Computed values

ZrNb3B4 (Pmm2) by DFT (r2SCAN) -> density of states at the Fermi level 0.24 per eV per atom
Pt3In2Si (Cmcm) by DFT (r2SCAN) -> unscreened plasma frequency 5.18 eV, √⟨v_F²⟩ 8.00 ×10⁵ m/s, ρλ 15.9 ×10⁻¹⁶ Ω m², plasma frequency along the direction where it is lowest 4.35 eV, maximum Drude plasma frequency 5.61 eV, product of resistivity and electron mean free path along the most favourable axis 13.2 ×10⁻¹⁶ Ω m²
Cs4Sb2S5 (Cm) by hybrid DFT (HSE06) -> theoretical Eg^dir 3.18 eV, theoretical E_gap with SO coupling 3.07 eV, theoretical lowest direct bandgap including spin-orbit interaction 3.16 eV
Eu3In2O7 (Cmc21) by DFT (r2SCAN) -> Eu 5d PDOS at EF (states/eV/Eu atom) 0.025, Eu 4f PDOS at EF (states/eV/Eu atom) 3.72, In 5s PDOS at EF (states/eV/In atom) 0.005, In 5p PDOS at EF (states/eV/In atom) 0.005, O 2p PDOS at EF (states/eV/O atom) 0.089